{"formula": "ordered Ga0.6Al0.4P", "sg": "Imm2", "case": "(100)-oriented surface, 7.7 Å thick", "xc": "DFT-LDA", "electron affinity [eV]": 4.5}
{"formula": "NaO", "sg": "P-6m2", "xc": "DFT (PBEsol)", "G_VRH [GPa]": 21.99, "Young's modulus (Voigt–Reuss–Hill average) [GPa]": 57.12, "c11 [GPa]": 101.7, "c12 [GPa]": 55.15, "c13 [GPa]": 6.83, "c33 [GPa]": 94.99}
{"formula": "AgBi6Pt", "sg": "R-3", "case": "Cd at the Ag position (Cd_Ag), on 1 of 4 sublattice sites", "xc": "r2SCAN meta-GGA", "remark": "doubtful", "mean density of states in a window of roughly ±0.4 eV centred on EF [states/eV per atom]": 0.468}
{"formula": "super-Cmcm InSb", "case": "Co at the In position (Co_In) (site 1 of 2), on 1 of 12 sublattice sites", "xc": "vdW-DF2", "mean density of states in a window of roughly ±0.4 eV centred on EF [states/eV per atom]": 0.470}
{"formula": "In2SSn", "sg": "I-42d", "case": "As at the Sn position (As_Sn), on 1 of 8 sublattice sites", "xc": "r2SCAN meta-GGA", "energy of substitution [eV]": -0.2}
{"formula": "CrKO2", "sg": "P6_3/mmc", "case": "(11-20)-oriented surface, 7.6 Å thick", "xc": "DFT (PBEsol)", "remark": "not the ground state", "ionization energy [eV]": 1.5}
{"formula": "GaSi2Ti5", "sg": "I4/mcm", "xc": "HSE06 hybrid DFT", "mean density of states in a window of roughly ±0.4 eV centred on EF [states/eV per atom]": 0.793}
{"formula": "Au7Pt", "sg": "Fm-3m", "case": "neutral Au on the Pt site (Au_Pt), simulation box of 32 atoms", "xc": "DFT (PBEsol)", "mean density of states in a window of roughly ±0.4 eV centred on EF [states/eV per atom]": 0.285}
{"formula": "NTiZr2", "sg": "P6_3/mmc", "xc": "HSE06 hybrid DFT", "theoretical band gap [eV]": 0.0}
{"formula": "Ti2RhPtGa2", "sg": "P-6m2", "xc": "DFT (PBEsol)", "E_f [eV per atom]": -0.8}
{"formula": "Ba2S4Si", "sg": "Ama2", "case": "Ge at the Si position (Ge_Si), on 1 of 4 sublattice sites", "xc": "HSE06 hybrid DFT", "remark": "doubtful: it includes the strain energy of another functional's geometry", "energy of substitution [eV]": 1.1}
{"formula": "α-AgGaO2", "case": "vanadium at the Ag position, on 1 of 7 sublattice sites", "xc": "r2SCAN meta-GGA", "total spin moment per cell [Bohr magnetons]": 2.074}
{"formula": "As3Ga4In3P4", "sg": "R3m", "case": "Sn at the P position (Sn_P) (next to 4 In), on 1 of 12 sublattice sites", "xc": "r2SCAN+rVV10", "energy of substitution [eV]": 2.1}
{"formula": "Y2H2BrI3", "sg": "P3m1", "case": "neutral Ar interstitial, 32-atom cell", "xc": "r2SCAN+D3(BJ)", "largest displacement of a host atom [Å]": 0.346}
{"formula": "FeP2Ru", "sg": "Pmc2_1", "case": "neutral N at an interstitial site (N_i), supercell size: 32 atoms, reference: pure elements", "xc": "DFT (PBEsol)", "energy of formation [eV]": 2.4}
{"formula": "InSSe", "sg": "P2_1/c", "case": "neutral O at an interstitial site (O_i), supercell size: 24 atoms, reference: pure elements", "xc": "r2SCAN+D3(BJ)-ATM", "energy of formation [eV]": -0.7}